As1 Ir4 La2 P3 (P-4m2, no. 115), Pb at the As position (Pb_As), 1/4 substitution by r²SCAN → unit cell dimension a 4.225 Å, unit-cell edge length c 9.891 Å, avg. dopant–NN distance (4 neighbors) 2.594 Å, lattice volume change on a per-atom basis 1.529 %
Cd3 Mg2 S1 Te4(010) (Cm, no. 8), film thickness 4.5 Å by r²SCAN → ionisation energy 5.98 eV
BaIrPdIn2 (P4/nmm), neutral Ir interstitial, 30-atom cell by HISS → near-Fermi-level density of states (DOS, window half-width ≈ 0.4 eV) 0.416 states/eV per atom
Au1 Ni2 Sn2(11-20) (P3m1, no. 156), film thickness 4.3 Å by HSE → calculated energy gap 0.00 eV
Ca1 Cu2 Zn9 (P6/mmm, no. 191) by LDA → near-Fermi-level density of states (DOS, window half-width ≈ 0.4 eV) 0.265 states/eV per atom
Co3 Ni2 Pd1 (P-6m2, no. 187) by PET-OMat-S (machine-learned potential) → elastic constant C44 68.54 GPa, isotropic Poisson ratio (VRH) 0.299, longitudinal acoustic velocity (polycrystalline average) 5.529 km s⁻¹, shear sound speed (polycrystalline) 2.959 km s⁻¹, Debye temperature Θ_D from the average sound velocity 433.2 K
B1 Pt2 Rh4 Sc2 (I4/mmm, no. 139), C at the B position (C_B), 1/4 substitution by r2SCAN+rVV10 → near-Fermi-level density of states (DOS, window half-width ≈ 0.4 eV) 0.599 states/eV per atom
Co1 Se2 Ti3 Zr3 (P-62m, no. 189), Cl at the Se position (Cl_Se), with 16.7% chlorine by r2SCAN+rVV10 → near-Fermi-level density of states (DOS, window half-width ≈ 0.4 eV) 0.728 states/eV per atom
ZrFe6P4 (P-6m2) by HSE → near-Fermi-level density of states (DOS, window half-width ≈ 0.4 eV) 0.290 states/eV per atom
wurtzite-stannite MgCu2SiS4, Re at the Cu position (Re_Cu), 1/8 substitution by optB86b-vdW (remark: doubtful: differences from other cells or methods may come from unequal k-meshes, smearings or other settings) → maximum local spin moment 1.111 μB
Pd4 Sb4 Zr3 (P1, no. 1) by LDA → near-Fermi-level density of states (DOS, window half-width ≈ 0.4 eV) 0.363 states/eV per atom
Ag1 Au9 Mn2 (P4/mmm, no. 123) by SOGGA (remark: not the ground state) → near-Fermi-level density of states (DOS, window half-width ≈ 0.4 eV) 0.462 states/eV per atom, spin polarisation near the Fermi level -36.42 %, maximum local spin moment 4.127 μB